* gas-phase dissociation acac → CH3CCHC(O)CH3 + O, parent molecule: the neutral radical of the acetylacetonato ligand: B2GP-PLYP-D3(BJ)//ωB97X-D3(BJ) (remark: not checked against measurements) BDE at 0 K 5.32 eV
* bare Si(001)-2×1 surface, reaction SiH4(g) → SiH3* + H* (dissociative adsorption; SiH3 goes to the As atom and H to the Si atom) at the two atoms of one dimer (bare Si and bare As), surface supercell of 2.36 nm²: transition-state theory on r2SCAN+rVV10 (remark: this method missed its lab check on barriers) log10(rate/s⁻¹) per free site from the gas at 1 Torr, 400 °C 0.5, log10(rate/s⁻¹) per free site from the gas at 1 Torr, 600 °C 1.2, log10(rate/s⁻¹) per free site from the gas at 1 Torr, 800 °C 1.6, log10(rate/s⁻¹) per free site from the gas at 1 Torr, 1000 °C 2.0
* Cu (111), bare, full inhibitor layer of hexafluoroacetylacetone (enol) (bound by Hhfac → C5HO2F6* + ½ H2), A = 1.48 nm², θ = 2.7 molecules nm⁻²: r2SCAN+rVV10 widest opening diameter with the most weakly bound molecule removed 3.9 Å, fractional coverage based on van der Waals radii 0.97, diameter of the widest gap between adsorbed molecules 0.8 Å, average elevation of the molecules' outermost atoms above the surface 5.1 Å
* a-Si₃N₄ with 4.3 NH₂/nm² and 4.3 NH/nm², inhibitor layer of imidazole (bound by imidazole → C3H3N2* + H*, opening a bond of the surface), supercell area of 1.16 nm²: HSE06-D3(BJ)//r2SCAN+rVV10 (remark: r2SCAN+rVV10 missed its lab check on layers' densities and losses; one more molecule would fit; one patch of a glass that a learned potential made; sensitive to the site; the slab has a lower form; this layer may not form) ΔE_rxn per added molecule, 0.9 → 1.7 nm⁻² -1.25 eV, ΔE_rxn per added molecule, 1.7 → 2.6 nm⁻² -0.23 eV
* reaction Cu(P(CH₃)₃)* → Cu* + P(CH₃)₃* on Al-terminated θ-CuAl₂(001): harmonic transition-state theory on rev-vdW-DF2 (remark: this method missed its lab check on barriers; the surface itself rearranges) common logarithm of the rate constant of the back reaction in s⁻¹ per site, at 300 °C and unit coverages 10.4
* Mo (110), bare, reaction MoO2Cl2 → MoOCl* + O* + Cl* (in which further bonds part too), in-plane cell area 1.12 nm², pressure of the gas 10 Pa: transition-state theory on r2SCAN+rVV10 (remark: this method missed its lab check on sticking probabilities; a higher saddle may lie on the way; a lower path may exist; a structure isn't fully relaxed; other bonds change too; the adsorbed molecule has a nearly broken bond; with estimated vibrations) log10(r_net / s⁻¹) per site at 150 °C, competing reactions neglected 4.3, log10(r_net / s⁻¹) per site at 250 °C, competing reactions neglected 4.2, log10(r_net / s⁻¹) per site at 350 °C, competing reactions neglected 4.2, log10(r_net / s⁻¹) per site at 450 °C, competing reactions neglected 4.1
* hydroxylated (1̄11) surface of monoclinic HfO₂ with 2.3 terminal and 2.3 bridging OH groups per nm², surface O atom (bonded to O and 3 Hf; 2.2 Å below the adsorbate-free surface's top heavy atom; one of 2 alike) beside reacted ClF3 (split into ClF2 (on Hf) and F (on Hf)), adsorbed at a surface density of 0.76 × 10¹⁴ per cm²: r2SCAN ΔSCF on r2SCAN+rVV10 geometries (remark: its lab check passed, but had no case like this; other products may be lower; less sure, as electrons probably drifted into a level that the hole pulls down) oxygen 1s ionisation energy referred to the adsorbate-free surface's vacuum level after calibration against a single measured line 537.53 eV, O 1s chemical shift referenced to the substrate's own O 1s line 2.32 eV, final-state component of the O 1s CLS (referenced to the substrate line) 0.13 eV
* CH3C(O)NCH2 adsorbed on Ni(111): detailed balance with unit sticking on rev-vdW-DF2 (remark: this method missed its lab check on binding energies) log10 of the desorption rate constant in s⁻¹ at 200 °C -3.6, log10 of the desorption rate constant in s⁻¹ at 300 °C 0.3, log10 of the desorption rate constant in s⁻¹ at 400 °C 3.0
* the gas-phase dissociation HfBr(NMe2)3⁺ → HfBr(NMe2)2 + NMe2⁺: ωB97M-V//ωB97X-D3(BJ) (remark: not checked against measurements; a ground state's spin is unsure; the ion is taken intact, though it has a lower isomer) energy of dissociation at 0 K 5.58 eV
* Ga-substituted polar orthorhombic ZrO₂ with Ga on 6.25% of cation sites and 1.56% of the O sites vacant to compensate it, fully relaxed, one Zr₃₀Ga₂O₆₃ SQS, lowest unconstrained polarization switching pathway found for 32 f.u.: HSE06 on r2SCAN+rVV10 geometries (remark: not checked against measurements) transition-state energy for polarization switching, relative to the initial polar state 21.5 meV per formula unit
* amorphous In-Ga-Zn oxide (In:Ga:Zn = 5:1:3), O atom (neighbours Ga at 1.89 Å (which has 4 O), Zn at 2.02 Å (4 O), In at 2.24 Å (6 O), In at 2.35 Å (5 O); 3.54 Å from the defect) at an O vacancy holding one H (charge +1; as H on metal; the missing O was bonded to 3 In and 1 Zn; nearest metals Zn at 1.6 Å, In at 2.1 Å, In at 2.6 Å, Zn at 3.0 Å and In at 3.0 Å): r2SCAN ΔSCF (remark: not checked against measurements; a learned potential made the glass; without the cell's charged background, about 0.2 eV higher per unit of positive charge) O 1s XPS binding energy shift vs. the mean over O atoms in the defect-free film 0.09 eV
* amorphous In-Zn oxide (In:Zn = 5:1), In atom (bonded to 4 O; to 5 O without the defect; 2.52 Å from the defect) at an O vacancy (charge 0; the missing O was bonded to 3 In; nearest metals In at 1.9 Å, In at 2.5 Å, In at 2.5 Å, In at 3.1 Å and In at 3.3 Å): r²SCAN (remark: not checked against measurements; a learned potential made the glass; it may ionize in a larger cell; with the core hole its sign may differ) initial-state chemical shift of the In 1s binding energy from its mean in the defect-free film 0.60 eV, In 1s binding energy shift without final-state effects, relative to the same atom in the absence of the defect 0.69 eV
* polar orthorhombic (Pca21) HfO₂ with Si on 6.25% of the cation sites, +2% biaxially strained (111) film, disorder represented by a single Hf₃₀Si₂O₆₄ SQS, concerted polarization flip along the tetragonal pathway: DFT-LDA (remark: not checked against measurements; the polar phase is strongly distorted; the tetragonal structure is distorted) transition-state energy for polarization switching, relative to the initial polar state 19.3 meV per formula unit, ΔE between final and initial polarization states, E_final − E_initial, with dopants kept on their original sites 10.4 meV per formula unit, Ps = ΔP/2 along the c axis 39.0 μC/cm2
* gas-phase ion-pair formation e⁻ + ReO(OMe) → ReO⁻ + OCH3⁺ (rearranged) + e⁻: CCSD(T)//ωB97X-D3(BJ) (remark: not checked against measurements; some of this molecule's thresholds have a large triples correction) reaction threshold energy from thermochemistry at 0 K 10.21 eV
* sp²-bonded amorphous BN, reaction B-N + H2 → B-H + H-N of one molecule with one B-N bond, for one representative 1.45 Å B–N bond, attacked B coordinated by 3 N, leaving N by 3 B, at 116° and 130° to the breaking bond: r2SCAN+rVV10 (remark: this method missed its lab check on reaction energies; the glass is a bond-switching model; the attacked bond doesn't fully break) reaction energy relative to the gas-phase molecule and the pristine glass (negative = exothermic) 0.12 eV
* WSi2 (space group I4/mmm), free-standing 0.57 nm diameter [100] nanowire, 6 atoms per repeat, as W2Si4: PBEsol on rescaled r2SCAN geometries (remark: this method missed its lab check on elements' work functions; partly reconstructed from the ideal cut) workfunction ϕ 4.30 eV
* manganese–indium neutral-atom pair in isolation, lowest electronic state found, relative to the separated-atom limit: scalar-relativistic LDA (remark: not checked against measurements) E_int at R = 0.3 Å 7852.9 eV, E_int at R = 0.35 Å 5283.5 eV, E_int at R = 0.4 Å 3685.5 eV, E_int at R = 0.45 Å 2659.0 eV, E_int at R = 0.5 Å 1958.6 eV, E_int at R = 0.6 Å 1048.6 eV
* freestanding corundum-type Al₂O₃ (α phase, R3̄c) nanosheet with (112̄0) faces and a thickness of 10 cation layers, pristine surface, indexed using lattice parameters 4.8, 4.8 and 13.0 Å: r2SCAN on r2SCAN+rVV10 geometries (remark: not checked against measurements) E_surf (mean of both faces) 2.29 J m⁻², energy relative to the bulk α (corundum, R-3c) phase 254.0 meV per cation, absolute value of the vacuum-level discontinuity across the film 0.00 eV
* AlN(101̄0) with each surface Al terminated by one F and each surface N by one H, etch step *AlF + *NH + HF(g) + H2O(g) → *AlF-F + *NH-H + H2O(g) (HF splitting its H-F bond over AlF and NH, with H2O as the proton's relay), in-plane cell area of 0.93 nm²: transition-state theory on r2SCAN+rVV10 (remark: not checked against measurements; the products lie above the transition state) log10 of the forward rate constant (s⁻¹) at 25 °C, starting from the adsorbed reactant -11.7, log10 of the forward rate constant (s⁻¹) at 250 °C, starting from the adsorbed reactant -1.9, log10 of the forward rate constant (s⁻¹) at 600 °C, starting from the adsorbed reactant 3.3
* gaseous InMe2(StBu), name: (tert-butanethiolato)dimethylindium: binary-encounter-Bethe (BEB) theory on Hartree-Fock orbitals with an ωB97M-V threshold (remark: not checked against measurements) total electron-impact ionization cross section Q_ion(10 eV) 0.477 Å², total electron-impact ionization cross section Q_ion(12 eV) 1.62 Å², total electron-impact ionization cross section Q_ion(15 eV) 3.88 Å², total electron-impact ionization cross section Q_ion(20 eV) 9.37 Å², total electron-impact ionization cross section Q_ion(30 eV) 16.9 Å², total electron-impact ionization cross section Q_ion(50 eV) 23.2 Å²
* 4H-silicon carbide (space group P6₃mc), Au dopant on a Si site, hexagonal Si site, spin moment 1 μB in charge state -2 and 0 μB in charge state -3: DD-r2SCAN (remark: such values missed their lab check) full width at half maximum of the emission band at 0 K for hole capture at charge -3 0.34 eV
* InP (F-43m) with Sn on 1.56% of the In sites (3.1×10²⁰ cm⁻³), periodic array of neutral dopants, at the undoped r2SCAN+rVV10 lattice, no spin-orbit coupling: TASK on r2SCAN geometries (remark: not checked against measurements; its carriers are neither clearly free nor bound; the conduction band edge is ill-defined) energy shift upon doping of the lowest majority-spin level of the split conduction band minimum -0.125 eV, spectral weight of the lowest-energy component of the split conduction band edge Ec for majority-spin electrons 76 %, doping-induced conduction band edge shift ΔEc for the second split level from the bottom (majority spin) 0.230 eV, spectral weight of the second-lowest level into which the conduction band edge splits (majority spin) 22 %
* electron-impact dissociative attachment of HfF₃Cl gas forming HfF₃ and Cl⁻: CCSD(T)//ωB97X-D3(BJ) (remark: not checked against measurements) reaction threshold energy from thermochemistry at 0 K 1.76 eV
* bond scission in CNH₂* to give NH₂* and a carbon adatom on the Al-terminated (110) facet of γ-TiAl: RPBE//rev-vdW-DF2 activation energy from the adsorbed reactant 0.64 eV
* the reaction TaF5* → TaF4* + F* on N-terminated ε-TaN(10-11): r2SCAN+rVV10//rev-vdW-DF2 (remark: the same calculation in rev-vdW-DF2 missed its lab check; no saddle was found on the path) E_max(proposed path) − E(adsorbed reactant) 0.14 eV, maximum energy along the proposed reaction path, relative to the gas-phase reactant -3.78 eV
* amorphous SiO₂ bearing 4.1 OH groups per square nanometer, O atom (in C4H8O; bonded to C, and to Si of the surface; accepting an H bond from O) of reacted butanal (inserted into a surface Si-O bond), adsorbed at a surface density of 0.69 × 10¹⁴ per cm²: PBEsol ΔSCF on r2SCAN+rVV10 geometries (remark: not checked against measurements; one small patch, and a learned potential made the glass; the surface is metastable, as it has a lower form; other products may be lower) core-level O 1s binding-energy shift (relative to O bonded to C in gaseous butanal) 0.19 eV
* the gas-phase dissociation In(NH3) → In + NH3: B2GP-PLYP-D3(BJ)//ωB97X-D3(BJ) (remark: not checked against measurements) BDE at 0 K 0.27 eV
* GeAsSe (space group Pnna), Sb dopant on a Se site: r2SCAN+rVV10 with HSE06 band edges (remark: this method missed its lab check) highest thermodynamically stable charge state 1 e, lowest stable charge state -1 e
* a regular Zn-O bond near the interface of amorphous Al2O3 on amorphous InGaZn4O7, 0.2 Å into the amorphous Al2O3 from interface 1, total charge 0, reaction: Zn-O + H2O → Zn-OH + H-O: r2SCAN+rVV10 (remark: one path at one site in one model; not checked against measurements) initial-state energy relative to the isolated neutral site and gas-phase H₂O 0.11 eV, apparent activation energy relative to the separated neutral site and gas-phase H₂O 1.50 eV, final-state energy relative to the isolated neutral site and gas-phase H₂O 0.21 eV
* Si–O bond cleavage in Si(OSiH₃)(OH)₂-OSiH₃ (a cluster model of SiO₂) by HF in aqueous solution, 1 further explicit water, etchant at 1 mol/L, associative path: LC-ωPBE-D3(BJ)/SMD//B3LYP-D4 (remark: this method missed its lab check) Gibbs free energy of association of the separated reactants into the reactant complex at 25 °C 23.2 kJ mol⁻¹, ΔG_TS1 vs. isolated reactants (Si–F bond making plus 2 H transfers, T = 25 °C) 83.8 kJ mol⁻¹, relative free energy ΔG of the adduct IM1 at 25 °C (separated reactants taken as zero) 29.3 kJ mol⁻¹, Gibbs free energy of TS2 (2 H transfers) relative to the separated reactants at 25 °C 71.4 kJ mol⁻¹, G_rel of intermediate 2 (adduct, 25 °C, reference: reactants at infinite separation) 44.2 kJ mol⁻¹, relative Gibbs energy of the post-reaction complex (25 °C, separated reactants as zero) 17.3 kJ mol⁻¹
* dimerized (100) face of Si₀.₅Ge₀.₅, each dimer carrying OH on its silicon atom and H on its germanium atom, with the OH groups zigzagging from side to side along the row, O atom (bonded to 2 Si of the surface; accepting an H bond from O) of reacted H2O2 (split into O (on Si), OH (on Si) and H2O (with OH from the slab, with no bond to the surface)), adsorbed at a surface density of 0.82 × 10¹⁴ per cm²: PBEsol ΔSCF on r2SCAN+rVV10 geometries (remark: not checked against measurements; one random arrangement of the alloy; other products may be lower) O 1s CLS vs. gaseous H₂O₂ (O site bonded to H and O) -5.09 eV
* nickel–osmium neutral-atom pair in isolation, unrestricted formalism, lowest electronic state obtained: scalar-relativistic Hartree-Fock (remark: unlike r2SCAN's) net number of unpaired electrons at 0.35 Å 2, net number of unpaired electrons at 0.5 Å 0.00, net number of unpaired electrons at 0.6 Å 4, net number of unpaired electrons at 1.4 Å 4, net number of unpaired electrons at 1.6 Å 6, net number of unpaired electrons at 1.8 Å 6